When the gas-phase DEA reaction SiHClI + e⁻ → SiHI⁻ + Cl is calculated with CCSD(T)//ωB97X-D3(BJ) (remark: not checked against measurements), the thermochemical threshold Eth(0 K) is 1.77 eV.